Formula	Space group	System	Method	Median group velocity of heat-carrying phonons along the direction of highest thermal conductivity [km/s]	Median phonon lifetime (heat-carrying modes, κ_max direction) [ps]
hexagonal Sr3SbN	No. 194	at T = 600 K	r2SCAN+rVV10	2.8	1.6
monoclinic Na2Cr2TiS6	No. 12	at T = 300 K	r2SCAN	2.7	5.2